compound & symmetry & functional & result \\
\hline
TaFeNiRh & Pmmm & r2SCAN & electron occupation of the 5d subshell per tantalum atom 4.0; occupied Ta 5d band center relative to the Fermi level -3.51 eV; electron occupation of the 3d subshell per iron atom 6.7; occupied Fe 3d band center relative to the Fermi level -2.77 eV; electron occupation of the 3d subshell per nickel atom 8.8; occupied Ni 3d band center relative to the Fermi level -2.37 eV \\
Ba2BiCl & R-3m & r2SCAN+rVV10 & electron occupation of the 3p subshell per chlorine atom 5.8; mean energy of the filled chlorine 3p states measured from the valence band edge -4.86 eV \\